DFT results

Compound, System, Method, Remark, Mean ICOHP for F-Hf pairs where the added F binds to 2 Hf [eV], Average F–Hf ICOBI of added F atoms coordinated to 2 Hf
"a rearranged form of fluorinated monoclinic HfO2(-111), with F, after adsorbing 4.6 HF per nm²", 1.31 nm² cell, r2SCAN+rVV10, "a rebuilt layer, which a real surface needn't reach; from a provisional projection", -4.30, 0.43